DFT results

At the r²SCAN+U level, Li4Ni3O8Sn (#12) shows a volume magnetization μ0M of 0.32 T.
According to DFT (r2SCAN), Fe4Rh (R-3m) has a volume magnetization μ0M of 2.29 T and a degree of spin polarisation at the Fermi energy of -30 %. In experiments on Fe0.8Rh0.2 (alloy), the saturation moment per atom is 2.42 μB.